Simulation summary

* K2ScRuO6 in Fm-3m, neutral Sc-on-K antisite, 40-atom cell: mBEEF DOS within ~0.4 eV of EF 0.474 states/eV per atom
* Ti3Ru2Cu in P4/mmm: r2SCAN+SOC DOS within ~0.2 eV of EF 0.679 states/eV per atom